First-principles data

VB2O4 (No. 15), transition: Néel by HSE06 fit to orders, Monte Carlo => Néel point from a fit to magnetic orders with the HSE06 hybrid functional 153 K
GdCu3O3 (No. 81) by r2SCAN => formation energy per atom -1.59 eV atom⁻¹
Y2ZrN2S2 (No. 12) by r²SCAN+rVV10 => density ρ 4.65 g/cm³, signed distance to the hull of all other phases (positive above) 18 meV atom⁻¹, atomization energy per atom 6.52 eV atom⁻¹
MgWN2 (No. 194) by r2SCAN => compression modulus 279 GPa
Fe2Co2Rh (R-3m) by r2SCAN => magnetization M 2.14 μB per atom
Sc2Rh3In (No. 164) by r2SCAN => density ρ 8.67 g/cm³, signed distance to the hull of all other phases (positive above) 8 meV atom⁻¹, atomization energy per atom 5.43 eV atom⁻¹, DOS at EF 0.19 per eV per atom
AlTaWO7 (No. 14) by r²SCAN+rVV10 => average volume per atom 10.6 Å^3/atom
CrB-type YCo (No. 63) by r2SCAN => compression modulus 70 GPa
Mn5PtAs2 (Amm2) by r²SCAN+rVV10 (remark: the magnetic order is undecided) => magnetization M 0.46 μB per atom
C14 Laves phase LuRu2 by r2SCAN (remark: the magnetic order is undecided) => maximum local magnetic moment 0.12 μB, volume magnetization μ0M 0.05 T, magnitude of the spin polarization at the Fermi level 11 %, magnetic energy difference ΔE = E_other − EFM (lowest-energy other order) 1 meV per magnetic atom
LaCo4Ru (No. 65) by r2SCAN => formation energy per atom 0.01 eV atom⁻¹
SrW5Ge3 (Cmcm) by r2SCAN => average volume per atom 18.2 Å^3/atom